DFT results

tetragonal FeLiP in #129 / PBEsol / theoretical electronic band gap: 0.00 eV
rhombohedral IrLi₆KO₆ in #166 / r2SCAN / theoretical electronic band gap: 0.21 eV
tetragonal ZrPbF₈ in #89 / HSE06 / theoretical electronic band gap: 4.26 eV
monoclinic AlZn₂MgN₃ in #10 / an optimally tuned hybrid with spin-orbit coupling / theoretical electronic band gap: 1.72 eV